Crystal & System & Functional & Remark & Titanium 2p3/2 core-electron binding energy shift (ΔCEBE) from the same level in the substrate [eV] \\
\hline
clean TiN(100) surface & surface Ti atom (bonded to 5 N, and to O of the adsorbate; 0.1 Å below the adsorbate-free surface's top heavy atom) beside intact adsorbed H2O2, 0.86 nm⁻² coverage & PBEsol ΔSCF on r2SCAN+rVV10 geometries & its lab check passed, but had no case like this; at best metastable, as a reacted form is lower & 0.08 \\